Computed values

Calculations on N substituting for O (site 1 of 3) in Cd2V2O7 [C2/m] (1 in 21) with LDA+U yield a total spin magnetic moment of the cell of 1 Bohr magnetons and a max. atomic spin moment ms of 0.551 Bohr magnetons.
With PBE, we obtain for the Cu-Zn-Sn compound CuZnSn [Fmmm, no. 69] a V/N of 19 Å3/atom.
Calculations on delta′-NbN with PBE yield a lattice constant a of 2.983 Å, a unit cell dimension c of 5.565 Å, a D_calc of 8.282 g/cm^3, a mean nearest-neighbor separation of 2.214 Å and a shortest interatomic distance of 2.214 Å. As measured, it has a = 2.967, c = 5.547 Å (δ', anti-NiAs type). As measured, NbN (NaCl type, Fm-3m) has a density of 8.4 g/cm³.
With PET-OMat-S (machine-learned potential), we obtain for PdNiBi2 [P-3m1] an elastic constant C44 of 40.18 GPa, a Poisson's ratio (Voigt–Reuss–Hill average) of 0.340, an isotropic aggregate VP of 3.386 km/s, a polycrystalline shear wave velocity of 1.668 km/s and a Debye temperature from elastic constants of 200.7 K.
Calculations on an ultrathin sheet of HfSnSe2Te2 with PW91 yield a N(E) within ~0.4 eV of EF of 0.277 states/eV per atom.
With PBEsol, we obtain for the Ti-Nb-Co-Ru compound Ti2Nb2Co3Ru [Fmmm, no. 69] a total magnetic moment per atom of 0.5 Bohr magnetons per atom.
Calculations on an ultrathin sheet of Hf3S5Se [R3, no. 146] (3 layers) with LDA yield an electron effective mass of 0.41 m0.
With LDA, we obtain for WTe2 (tungsten telluride) [Pmn21, no. 31] a N(E) within ~0.4 eV of EF of 0.289 states/eV per atom.
With PBEsol, we obtain for the (100) surface of Mg2SnSiN4 [I-4] (4.7 Å film) an IP of 4.5 eV.
Calculations on Te substituting for P (site 1 of 3) in a sheet of GeP (1 in 18) with LDA yield a lattice constant a of 3.632 Å, a lattice parameter b of 20.97 Å, a thickness d from the bottommost to the topmost atom of 4.916 Å, a mean distance between the dopant and its 3 nearest neighbours of 2.647 Å and a change in the in-plane area per atom of 1.509 %.
Calculations on BiPd [P63/mmc] with WC yield a N(E) within ~0.2 eV of EF of 0.476 states/eV per atom and an average Fermi velocity of 8.586 10⁵ m/s.
With MACE-MPA-0+D3(BJ) (machine-learned potential), we obtain for a (010)-oriented surface of demicheleite-(I) (BiSI) [Pnma, no. 62] (8.3 Å film) a specific surface energy of 0.4 J/m².
Calculations on the Hf-Zr compound Hf5Zr [P-6m2, no. 187] with PBEsol yield a lattice constant a of 3.162 Å and a unit cell dimension c of 15.07 Å.
With r2SCAN, we obtain for a neutral Ge vacancy (VGe) in argutite (GeO2) (24-atom cell) a total spin magnetic moment of the cell of 4 Bohr magnetons and a max. atomic spin moment ms of 0.499 Bohr magnetons.
Calculations on a neutral F vacancy (VF) in AlF3 (aluminum fluoride) [Pm-3m, no. 221] (32-atom cell) with HSE06@PBE (remark: doubtful) yield a total spin magnetic moment of the cell of 1 Bohr magnetons.
Calculations on a neutral Si vacancy (VSi) (site 1 of 4) in ordered W0.75Mo0.25Si2 [P2/m, no. 10] (24-atom cell, from the pure elements) with PBEsol yield a formation enthalpy of 3.1 eV.